DFT results

At the r2SCAN with spin-orbit coupling level, ordered Mg₀.₂₅Hg₀.₂₅Cd₀.₅Se (I4̄2m, No. 121) shows a r2SCAN valence-band split-off energy of 0.322 eV, a VBM spin splitting (r2SCAN) of 0.000 meV, a linear spin-splitting coefficient at the valence band maximum (r2SCAN) of 0.08 eV Å, a Rashba-like share of the spin pattern at the top of the valence band (r2SCAN meta-GGA) of 0.00 % and a r2SCAN share of the spin texture along one axis near the VBM of 50 %.